gaseous GeCl2(OtBu) (name: (tert-butoxo)dichlorogermanium) was studied in binary-encounter-Bethe (BEB) theory on Hartree-Fock orbitals with an ωB97M-V threshold (remark: not checked against measurements), where its total electron impact ionisation cross-section at 70 eV equals 20.1 Å², its total electron impact ionisation cross-section at 100 eV equals 19.7 Å², its total electron impact ionisation cross-section at 200 eV equals 15.6 Å², its total electron impact ionisation cross-section at 500 eV equals 9.16 Å² and its total electron impact ionisation cross-section at 1000 eV equals 5.54 Å².

gaseous Mo(CH3N(CH3)NH)Cl4 was studied in ωB97M-V//ωB97X-D3(BJ), where its ground-state spin degeneracy 2S+1 equals 2.

Within ωB97X-D3(BJ), gaseous WBr2⁻ (sextet, anion of: tungsten dibromide) (remark: a ground state's spin is unsure) is found to have a center-to-ligand W-Br separation of 2.550 Å and a Br–W–Br valence angle of 180 °.

Within r2SCAN ΔSCF on r2SCAN+rVV10 geometries, a Si atom (in C3H9Si; bonded to 3 C, and to O of the surface) of reacted SiMe3Cl (split into C3H9Si (on O) and Cl (on Ru)) on Ru(0001), with a quarter layer of O in hcp hollows (2×2) (coverage 0.99 per nm²) (remark: not checked against measurements; other products may be lower) is found to have a ΔBE(Si 2p3/2) vs. Si bonded to 3 C and Cl in Me3SiCl(g) after adding Φ of the adsorbate-free surface of -1.30 eV, an initial-state part of the Si 2p3/2 shift (relative to Si bonded to 3 C and Cl in gaseous SiMe3Cl, after adding the adsorbate-free surface's work function) of 0.36 eV and a final-state (screening) part of the Si 2p3/2 shift (relative to Si bonded to 3 C and Cl in gaseous SiMe3Cl, after adding the adsorbate-free surface's work function) of -1.66 eV.

Within PBE0-D3(BJ)//ωB97X-D3(BJ), the gas-phase dissociative electron attachment e⁻ + SiMeCl2 → SiCl2 + CH3⁻ (remark: not checked against measurements) is found to have a 0 K thermochemical threshold energy of 2.24 eV.

the aqueous conversion of [TiOF(H2O)4]⁺ (distorted octahedral, singlet) to [TiF(OH)2(H2O)3]⁺ (octahedral, singlet) (balanced by liquid water) was studied in ωB97M-V/SMD//B3LYP-D4 with no outer waters (remark: not checked against measurements), where its standard Gibbs energy change at 25 °C equals -5.0 kJ mol⁻¹.

the rupture of the Ge–N bond of Ge(OH)$_3$-NH$_2$ (a molecular model of the oxidised surface of germanium nitride) by the OH⁻ anion in water (3 additional explicit water molecules, 1 M etchant, associative mechanism) was studied in PBE0-D3(BJ)/SMD//B3LYP-D4 (remark: this method missed its lab check), where its ΔG(separated reactants → reactant complex) at 25 °C equals -3.9 kJ mol⁻¹, its free energy of TS1 (Ge–O formation with H transfer) relative to the isolated reactants at 25 °C equals 26.9 kJ mol⁻¹, its free-energy difference at 25 °C (first intermediate, an adduct, minus separated reactants) equals -1.6 kJ mol⁻¹, its TS2 free energy referenced to the free reactants (H-transfer step, T = 25 °C) equals 12.0 kJ mol⁻¹, its ΔG(separated reactants → adduct Int2) at 25 °C equals 0.5 kJ mol⁻¹ and its G$_{rel}$ of the 3rd TS (H transfer, T = 25 °C, zero at separated reactants) equals -0.8 kJ mol⁻¹.

gaseous Si(NHtBu)2 (name: bis(tert-butylamido)silicon) was studied in ωB97M-V//ωB97X-D3(BJ), where its change in cation energy upon geometry optimization from the neutral structure equals -0.64 eV.

Within transition-state theory on rev-vdW-DF2//r2SCAN+rVV10 (no better than guessing on published processes), the initial uptake of RuO4 after the inhibitor benzotriazole (100 Pa; a full layer wherever it stays) on clean Ru(0001) vs. SiOCH modelled as methylated a-SiO$_2$ with 2.8 Si-CH$_3$/nm² and 1.4 OH/nm² (precursor pressure of 10 Pa) (remark: this method missed its lab check on sticking probabilities; first steps on ideal surfaces, not a film's selectivity; one patch of a glass that a learned potential made; the slab may have a lower form; this approach missed its lab check on selectivity; uptake on Ru(0001) may be too high; uptake on SiOCH may be too low) is found to have a log10 of the relative uptake rate on Ru(0001) versus SiOCH at 150 °C of 13.8, a log10 of the relative uptake rate on Ru(0001) versus SiOCH at 250 °C of 11.9 and a log10 of the relative uptake rate on Ru(0001) versus SiOCH at 350 °C of 10.6.

the reaction Rh(MeCp)* + O* → Rh* + cyclo[C(CH3)(O)CHCHCHCH]* on Rh(211) was studied in rev-vdW-DF2 (remark: this method missed its lab check; the saddle is only one stage's, and another may be higher; a much lower path may exist; DFT didn't follow the whole path), where its E$_{TS}$ − E$_{IS}$, with the reactants adsorbed separately as the initial state equals 2.15 eV.

the neutral aqueous hydrolysis of SiH$_3$-Cl at the Si–Cl bond (extra explicit H2O: 3, medium: pure water, mechanism: associative) was studied in ωB97M-V/C-PCM//B3LYP-D4 (remark: this method missed its lab check), where its Δ‡G at 25 °C (greatest increase from the reactants or any preceding local minimum) equals 24.2 kJ mol⁻¹ and its decadic logarithm of the Eyring–Polanyi rate per bond in s⁻¹ at 25 °C in neat water equals 8.6.

C at the O position in monoclinic Ga$_2$O$_3$ (charge -2, on the O site with 4 Ga at 1.87 to 2.07 Å, atom: Ga with 1 C at 1.92 Å and 5 O at 1.97 to 2.32 Å, 1.9 Å from the defect) was studied in r2SCAN ΔSCF (remark: such values missed their lab check, which had only other elements), where its Ga 2p binding energy shift with respect to the corresponding site in the pristine bulk equals -1.56 eV, its Ga 2p BE shift referenced to the mean over Ga sites in the pristine host equals -1.61 eV, its initial-state contribution to the Ga 2p core-level shift relative to the same site in the perfect crystal equals -1.24 eV and its ΔE$_B$(Ga 2p) due to final-state effects (vs. the same site in the pristine host) equals -0.32 eV.